Calculated properties

According to MACE-MPA-0 (machine-learned potential), HfZr2SeSTe4 (space group Cm) (remark: doubtful: it includes the strain energy of another functional's geometry) has an energy of mixing ΔE_mix (reference states: HfZr2Se2Te4 and HfZr2S2Te4, both in space group Cm) of 2.590 meV atom⁻¹.